DFT results

Task: estimate the r2SCAN with semicore states result for a Ga atom (bonded to 4 O at 1.84 to 1.98 Å) in a-InGaZnO4 model prepared by cooling at 3 K/ps (defect-free, quenched sample 7) (remark: such values missed their lab check; a learned potential made the glass).
Answer: quadrupole interaction constant C_Q of the ⁷¹Ga nucleus 16.0 MHz

Task: estimate the DFT (r2SCAN) result for a Ga atom (bonded to 5 O; 2.70 Å from the defect) at an O vacancy (charge +2; the missing O was bonded to 3 Ga; nearest metals Ga at 2.0 Å, Ga at 2.1 Å, Ga at 2.7 Å, Ga at 3.0 Å and Ga at 3.0 Å) in Ga2O3 (amorphous) (remark: such values missed their lab check; a learned potential made the glass).
Answer: quadrupole interaction constant C_Q of the ⁷¹Ga nucleus -26.5 MHz and asymmetry parameter η of the electric field gradient tensor 0.80